DFT results

Compound & Space group & Theory & Result \\
\hline
LaPuCd2As2O2 & P4mm & HSE06 hybrid DFT & calculated lowest direct bandgap 1.55 eV \\
C$_{5}$H$_{22}$B$_{11}$NSn & No. 2 & r2SCAN+rVV10 & electron band mass 6.60 m_e \\
CeClF$_{3}$ & No. 12 & r2SCAN meta-GGA & electron effective mass for density of states calculations 31 m_e; CB effective density of states at 300 K 4.4e+21 cm^-3; energy distance from the lowest conduction band to the next 0.00 eV; effective hole mass 2.6 m_e; effective hole mass for density of states calculations 5.3 m_e; effective DOS N$_{v}$ (T = 300 K) 3e+20 cm^-3 \\
Cs3Hg2CdBr9 & P-3m1 & r2SCAN+rVV10 & interband absorption onset energy 1.00 eV; solar-weighted absorptance of an optically thick sample 85 %; luminous transmittance of a 10 nm thick film 85 %; spectral width of the indefinite-permittivity range 0.00 eV; average interband contribution to Im(ε) in the 800–2500 nm range 0.80 \\